Computed values

| Formula | Space group | Method | θ_D from elastic constants [K] |
|---|---|---|---|
| trigonal VTi2 | P-3m1 | DFT (PBEsol) | 323.9 |
| rhombohedral SnMgAg2Cl6 | R3 | DFT (PBEsol) | 170.8 |
| monoclinic Ge3Si6C | Cm | DFT (PBEsol) | 530.2 |
| monoclinic Li2SiS3 | Cc | DFT (PBEsol) | 351.3 |
| orthorhombic Al2PdPt2Zr3Mg | Amm2 | DFT (PBEsol) | 328.7 |
| tetragonal ordered Rb0.5K0.5NaSe | P4mm | PBEsol+D3(BJ)-ATM | 214.5 |
| orthorhombic SnNb8 | Fmmm | DFT (PBEsol) | 317.3 |
| monoclinic GaNa4Cl5 | C2/m | PET-MAD-S 1.6 (machine-learned potential) | 277.7 |
| Ru4Al9In3 | P2/m | DFT (PBEsol) | 429.0 |
| orthorhombic AlGa3BAs5 | Imm2 | PET-MAD-S 1.6 (machine-learned potential) | 382.1 |
| ZnFeP2O7 | P1 | SevenNet-l3i5 (machine-learned potential) | 449.9 |
| trigonal CdLiKO2 | P3m1 | DFT (PBEsol) | 372.5 |
| hexagonal PdLaSi | P-6m2 | hybrid DFT (HSE06) | 229.3 |
| Ga5Al3Sb8 | Amm2 | PET-OMAD-S (machine-learned potential) | 250.8 |
| tetragonal Bi4Pt4Ti2Hf | I-42m | DFT (PBEsol) | 206.2 |
| orthorhombic Au3Ba2Ge | Pmm2 | DFT (PBEsol) | 154.6 |